Calculated properties

## Ga₅AlN₃As₃ (P3m1, No. 156), +2.4% biaxial strain parallel to (0001)
r2SCAN meta-GGA results
length of lattice vector a: 3.654 angstrom
cell parameter along the c axis: 17.78 angstrom
D_calc: 5.186 g/cm³
mean NN distance: 2.109 angstrom
shortest N–X distance (X in the first shell): 1.958 angstrom
maximum distance from N to its first-shell neighbors: 2.171 angstrom

## AgF₂H (R-3m, No. 166)
GGA-PBEsol results
volume per atom: 14 Å^3/atom